Within rev-vdW-DF2, HgCl2 (space group Pnma) is found to have a formation enthalpy of -0.73 eV/atom. When HgCl2 (Pnma) is measured, the formation enthalpy is -228 kJ/mol, or -0.788 eV/atom (298 K).
Ti6PdAg2 (space group I4/mmm) was studied in r2SCAN meta-GGA, where its net magnetic moment μ equals 0.00 Bohr magnetons per atom.
cubic LiScIr$_{2}$H$_{6}$ (space group Fm$\bar{3}$m, no. 225) was studied in r2SCAN meta-GGA, where its shear modulus equals 40 GPa and its Young's modulus equals 111 GPa.
Within DD-r2SCANH with spin-orbit coupling, cubic Pb$_{2}$La$_{2}$O$_{7}$ (space group Fd$\bar{3}$m, no. 227) is found to have a difference between the lowest direct and fundamental band gaps (E$_{dir}$ − E$_{g}$) in DD-r2SCANH of 0.00 eV.
orthorhombic SrI$_{2}$ (space group Pnma, no. 62) was studied in r2SCAN+rVV10, where its ρ equals 4.47 g/cm3, its energy above the convex hull of competing phases equals -695 meV/atom and its cohesive energy E$_{c}$ equals 3.56 eV/atom. Measurements on SrI2 (Pbca) find a density of 4.41 g/cm³ and a cohesive energy of 224.2 kcal/mol.
Within r2SCAN+rVV10, PtZrSe2S2 (space group R-3m) is found to have a formation enthalpy of -1.11 eV/atom.
Within r2SCAN+U, triclinic MnV(BO$_{3}$)$_{2}$ (space group P$\bar{1}$, no. 2) is found to have a computed smallest direct gap of 0.96 eV.
Within HSE06 hybrid DFT, BaMgAsH (space group P3m1) is found to have a computed band gap of 2.46 eV.
Within HSE06 hybrid DFT, trigonal Na$_{2}$S (space group P3m1, no. 156) is found to have a computed smallest direct gap of 3.34 eV.
monoclinic Li$_{2}$Fe$_{4}$O$_{7}$ (space group P2$_{1}$, no. 4) was studied in r2SCAN+U, where its net magnetic moment μ equals 0.00 Bohr magnetons per atom.
orthorhombic Ta$_{2}$NbO$_{6}$ (space group Immm, no. 71) was studied in r2SCAN+D4, where its formation enthalpy equals -2.91 eV/atom.
Within r2SCAN+rVV10, cubic Ca$_{4}$Sb$_{3}$ (space group I$\bar{4}$3d, no. 220) is found to have a formation enthalpy of -1.18 eV/atom.